MgFe3Cr8O16 (space group P-4m2, No. 115), evaluated at temperature T = 600 K by r2SCAN+U => phonon frequency below which 50% of the heat is carried for a grain size of 100 nm 88 cm^-1, phonon frequency below which 90% of the heat is carried for a grain size of 100 nm 264 cm^-1
Cd2Sn2Sb3As (space group C2), at 300 K by r2SCAN+rVV10 => phonon frequency below which 50% of the heat is carried for a grain size of 100 nm 39 cm^-1, phonon frequency below which 90% of the heat is carried for a grain size of 100 nm 94 cm^-1